Computed values

r2SCAN+rVV10 predicts that Y+Ta co-substituted HfO2 with the tetragonal P42/nmc structure (cation-site fractions: 6.25% Y, 6.25% Ta) (on a (001) polar-phase template at 0% epitaxial strain, in its own energetically favored orientation, one Hf28Y2Ta2O64 quasirandom configuration) (remark: this method missed its lab check; the tetragonal cell is distorted, and is tetragonal only on average; linear only in small fields) has an average clamped static dielectric constant of 41.0, a static relative permittivity perpendicular to the film plane, strain held fixed, 4-fold axis lying in the plane of 55.0, a lowest eigenvalue of the clamped static dielectric tensor of 19.3, a median principal value of the static relative permittivity tensor, constant strain of 43.3 and a highest principal static relative permittivity at constant strain of 60.4.
HSE06 predicts that aluminum-doped tetragonal Hf0.5Zr0.5O2 (P42/nmc), 6.25% of cation sites, with O vacancies on 1.56% (compensating) plus 3.12% (uncompensated) of O sites (zero pressure, one Hf15Zr15Al2O61 SQS) (remark: the same calculation in r2SCAN+rVV10 missed its lab check; the cell is held, and may deform if free; functionals disagree widely) has an average clamped static dielectric constant of 68.0, a lowest eigenvalue of the clamped static dielectric tensor of 19.5, a median principal value of the static relative permittivity tensor, constant strain of 74.7 and a highest principal static relative permittivity at constant strain of 109.8.
LDA gives HfO2 in the monoclinic P21/c phase, V substituting on 6.25% of cation sites and N on 3.12% of anion sites (zero pressure, one Hf30V2O62N2 SQS) an average clamped static dielectric constant of 18.5, a lowest eigenvalue of the clamped static dielectric tensor of 15.5, a median principal value of the static relative permittivity tensor, constant strain of 19.8 and a highest principal static relative permittivity at constant strain of 20.2.
PBEsol predicts that tetragonal (P42/nmc) HfO2 with La on 3.12% of the cation sites, Al on 3.12% of the cation sites and compensating vacancies on 1.56% of the O sites (stress-free, one quasi-random Hf30LaAlO63 cell) (remark: the same calculation in r2SCAN+rVV10 missed its lab check; the tetragonal cell is distorted, and is tetragonal only on average) has an average clamped static dielectric constant of 28.7, a lowest eigenvalue of the clamped static dielectric tensor of 25.3, a median principal value of the static relative permittivity tensor, constant strain of 27.0 and a highest principal static relative permittivity at constant strain of 33.9.
r2SCAN gives polar orthorhombic ZrO2 (space group 29) with a cation-site Ge fraction of 9.38% (zero pressure, one Zr29Ge3O64 SQS) (remark: the polar phase is strongly distorted) an average clamped static dielectric constant of 33.6, a static relative permittivity εr along the long axis a at constant strain of 20.5, a static relative permittivity εr along the b axis at constant strain of 35.9 and a static dielectric constant along the polar c axis at fixed strain of 44.3.
LDA gives Ba-doped, O-deficient tetragonal ZrO2 (P42/nmc) with Ba on 3.12% of cation sites and compensating vacancies on 1.56% of O sites (on a (001) polar-phase template at -1% epitaxial strain, in its own energetically favored orientation, one Zr31BaO63 quasirandom configuration) (remark: the same calculation in r2SCAN+rVV10 missed its lab check; linear only in small fields) an average clamped static dielectric constant of 44.2, a static relative permittivity perpendicular to the film plane, strain held fixed, 4-fold axis lying in the plane of 56.5, a lowest eigenvalue of the clamped static dielectric tensor of 22.5, a median principal value of the static relative permittivity tensor, constant strain of 45.8 and a highest principal static relative permittivity at constant strain of 64.3.
r2SCAN+rVV10 with PBEsol's Born charges and ε∞ predicts that a periodic (100) heterostructure of rutile-structured TiO2 and SiO2 (period of 3 + 1 cation planes, zero-stress cell, P2/m symmetry, axes of the ideal rutile cell, single domain, constant strain, T = 0 K) (remark: this method missed its lab check; undoped rutile TiO2 comes out much too soft) has a mean zero-frequency dielectric permittivity ε(0) of 82.6, a static dielectric constant along the stacking direction of 47.0, a static dielectric constant along a of 47.1, a static permittivity εb of 51.7 and a static relative permittivity along the c axis of 149.
r2SCAN+rVV10 predicts that Hf0.75Zr0.25O2:Ga (6.25 cat%) in the monoclinic P21/c phase with compensating V_O on 1.56% of sites (zero pressure, one Hf23Zr7Ga2O63 SQS) has an average clamped static dielectric constant of 17.8, a lowest eigenvalue of the clamped static dielectric tensor of 15.0, a median principal value of the static relative permittivity tensor, constant strain of 18.4 and a highest principal static relative permittivity at constant strain of 19.9.
LDA predicts that tetragonal (P42/nmc) HfO2 with Sr on 6.25% of the cation sites and compensating vacancies on 3.12% of the O sites (stress-free, one quasi-random Hf30Sr2O62 cell) (remark: the same calculation in r2SCAN+rVV10 missed its lab check; the tetragonal cell is distorted, and is tetragonal only on average; linear only in small fields) has an average clamped static dielectric constant of 35.3, a lowest eigenvalue of the clamped static dielectric tensor of 26.9, a median principal value of the static relative permittivity tensor, constant strain of 32.5 and a highest principal static relative permittivity at constant strain of 46.5.
r2SCAN predicts that Ba-doped, O-deficient tetragonal Hf0.5Zr0.5O2 (P42/nmc) with Ba on 3.12% of cation sites and compensating vacancies on 1.56% of O sites (on a (001) polar-phase template at +1% epitaxial strain, in its own energetically favored orientation, one Zr16Hf15BaO63 quasirandom configuration) (remark: the same calculation in r2SCAN+rVV10 missed its lab check; the tetragonal cell is distorted, and is tetragonal only on average) has an average clamped static dielectric constant of 34.9, a static relative permittivity perpendicular to the film plane, strain held fixed, 4-fold axis lying in the plane of 43.3, a lowest eigenvalue of the clamped static dielectric tensor of 22.8, a median principal value of the static relative permittivity tensor, constant strain of 35.3 and a highest principal static relative permittivity at constant strain of 46.7.
PBEsol gives polar orthorhombic (Pca21) ZrO2 with Lu on 18.8% of the cation sites and compensating vacancies on 4.69% of the O sites (zero pressure, one Zr26Lu6O61 SQS) (remark: the polar phase is strongly distorted) an average clamped static dielectric constant of 29.6, a static relative permittivity εr along the long axis a at constant strain of 24.8, a static relative permittivity εr along the b axis at constant strain of 27.4 and a static dielectric constant along the polar c axis at fixed strain of 36.7.
r2SCAN predicts that polar orthorhombic (Pca21) Hf0.5Zr0.5O2 with La on 6.25% of the cation sites and compensating vacancies on 1.56% of the O sites ((001) thin film under 0% biaxial strain, one quasirandom Hf15Zr15La2O63 supercell) (remark: not checked against measurements) has an average clamped static dielectric constant of 24.7, a film k value (static, out-of-plane, fixed strain) of 26.4, a tr(ε∞)/3 of 4.83, a static relative permittivity εr along the long axis a at constant strain of 21.7, a static relative permittivity εr along the b axis at constant strain of 25.9 and a static dielectric constant along the polar c axis at fixed strain of 26.4.
LDA predicts that Hf0.5Zr0.5O2:Al (18.8 cat%) in the monoclinic P21/c phase with compensating V_O on 4.69% of sites (zero pressure, one Hf13Zr13Al6O61 SQS) has an average clamped static dielectric constant of 18.6, a lowest eigenvalue of the clamped static dielectric tensor of 16.2, a median principal value of the static relative permittivity tensor, constant strain of 19.0 and a highest principal static relative permittivity at constant strain of 20.4.
PBEsol predicts that tetragonal (P42/nmc) ZrO2 with Y on 12.5% of the cation sites and compensating vacancies on 3.12% of the O sites (clamped to the polar phase's (111) plane at +2% biaxial strain, in its own lowest orientation, one quasi-random Zr28Y4O62 cell) (remark: the same calculation in r2SCAN+rVV10 missed its lab check; the tetragonal cell is distorted, and is tetragonal only on average; linear only in small fields) has an average clamped static dielectric constant of 43.4, a strain-clamped static relative permittivity normal to the film, c axis at about 55° to the normal of 28.6, a lowest eigenvalue of the clamped static dielectric tensor of 28.1, a median principal value of the static relative permittivity tensor, constant strain of 43.0 and a highest principal static relative permittivity at constant strain of 59.2.
HSE06 predicts that Zn-doped, O-deficient tetragonal Hf0.5Zr0.5O2 (P42/nmc) with Zn on 6.25% of cation sites and compensating vacancies on 3.12% of O sites (zero pressure, one Hf15Zr15Zn2O62 SQS) (remark: the same calculation in r2SCAN+rVV10 missed its lab check) has an average clamped static dielectric constant of 43.1, a lowest eigenvalue of the clamped static dielectric tensor of 19.9, a median principal value of the static relative permittivity tensor, constant strain of 40.4 and a highest principal static relative permittivity at constant strain of 68.9.
r2SCAN predicts that tetragonal (P42/nmc) HfO2 with Sc on 6.25% of the cation sites and Ta on 6.25% of the cation sites (stress-free, one quasi-random Hf28Sc2Ta2O64 cell) (remark: the same calculation in r2SCAN+rVV10 missed its lab check; the tetragonal cell is distorted, and is tetragonal only on average; the cell is held, and may deform if free; functionals disagree widely) has an average clamped static dielectric constant of 50.2, a lowest eigenvalue of the clamped static dielectric tensor of 18.3, a median principal value of the static relative permittivity tensor, constant strain of 62.2 and a highest principal static relative permittivity at constant strain of 70.1.
PBEsol predicts that Bi-doped, O-deficient tetragonal HfO2 (P42/nmc) with Bi on 12.5% of cation sites and compensating vacancies on 3.12% of O sites (zero pressure, one Hf28Bi4O62 SQS) (remark: the same calculation in r2SCAN+rVV10 missed its lab check; the tetragonal cell is distorted, and is tetragonal only on average) has an average clamped static dielectric constant of 35.4, a lowest eigenvalue of the clamped static dielectric tensor of 25.2, a median principal value of the static relative permittivity tensor, constant strain of 33.5 and a highest principal static relative permittivity at constant strain of 47.6.
r2SCAN+rVV10 with PBEsol's Born charges and ε∞ gives perovskite KTaO3 ((001) film at -1% biaxial strain, space group P4mm, pseudocubic axes a ≤ b, single domain at 0 K and fixed strain) (remark: this method missed its lab check; functionals disagree over twofold along one direction; functionals disagree on how polar it is; the cell is polar, so this may be a frozen ferroelectric's response; the soft mode is very sensitive to the pseudopotentials) a mean zero-frequency dielectric permittivity ε(0) of 99.4, a static k value in the film thickness direction of 145, a static dielectric constant along a of 76.6, a static permittivity εb of 76.6 and a static relative permittivity along the c axis of 145.
HSE06 predicts that monoclinic P21/c ZrO2 co-doped with Sc (6.25%) and Ta (6.25%) on the cation sublattice (zero pressure, one Zr28Sc2Ta2O64 SQS) has an average clamped static dielectric constant of 19.5, a lowest eigenvalue of the clamped static dielectric tensor of 16.3, a median principal value of the static relative permittivity tensor, constant strain of 20.3 and a highest principal static relative permittivity at constant strain of 22.0.
r2SCAN predicts that Sc-doped, O-deficient tetragonal HfO2 (P42/nmc) with Sc on 6.25% of cation sites and compensating vacancies on 1.56% of O sites (on a (001) polar-phase template at -1% epitaxial strain, in its own energetically favored orientation, one Hf30Sc2O63 quasirandom configuration) (remark: the same calculation in r2SCAN+rVV10 missed its lab check; functionals disagree widely) has an average clamped static dielectric constant of 74.8, a static relative permittivity perpendicular to the film plane, strain held fixed, 4-fold axis lying in the plane of 113.5, a lowest eigenvalue of the clamped static dielectric tensor of 17.8, a median principal value of the static relative permittivity tensor, constant strain of 84.0 and a highest principal static relative permittivity at constant strain of 122.7.
HSE06 gives Pca2₁ Hf0.5Zr0.5O2 with La on 12.5% and W on 6.25% of the cation sites (zero pressure, one Hf13Zr13La4W2O64 SQS) an average clamped static dielectric constant of 29.2, a static relative permittivity εr along the long axis a at constant strain of 21.5, a static relative permittivity εr along the b axis at constant strain of 34.5 and a static dielectric constant along the polar c axis at fixed strain of 31.6.
r2SCAN+rVV10 gives ZrO2:Ba (6.25 cat%) in the monoclinic P21/c phase with compensating V_O on 3.12% of sites (on a (001) polar-phase template at 0% epitaxial strain, in its own energetically favored orientation, one Zr30Ba2O62 quasirandom configuration) (remark: not checked against measurements) an average clamped static dielectric constant of 20.4, a static permittivity normal to the film at fixed strain, with its long axis along the film's normal and its twofold axis in the film's plane of 17.5, a tr(ε∞)/3 of 4.87, a lowest eigenvalue of the clamped static dielectric tensor of 16.9, a median principal value of the static relative permittivity tensor, constant strain of 22.0 and a highest principal static relative permittivity at constant strain of 22.2.
r2SCAN+rVV10 with PBEsol's Born charges and ε∞ gives rutile TiO2 with 2 Al for Ti and 1 O vacancy in 8 formula units (lowest arrangement found, (001) film at -2% biaxial strain, space group Cm, the ideal rutile cell's axes a ≤ b, single domain at 0 K and fixed strain) (remark: this method missed its lab check; undoped rutile TiO2 comes out much too soft) a mean zero-frequency dielectric permittivity ε(0) of 42.5, a static k value in the film thickness direction of 62.7, a static dielectric constant along a of 32.4, a static permittivity εb of 32.4 and a static relative permittivity along the c axis of 62.8.
LDA predicts that Hf0.5Zr0.5O2:Mn (3.12 cat%) in the monoclinic P21/c phase with compensating V_O on 1.56% of sites (zero pressure, one Zr16Hf15MnO63 SQS) has an average clamped static dielectric constant of 18.3, a lowest eigenvalue of the clamped static dielectric tensor of 15.3, a median principal value of the static relative permittivity tensor, constant strain of 19.1 and a highest principal static relative permittivity at constant strain of 20.6.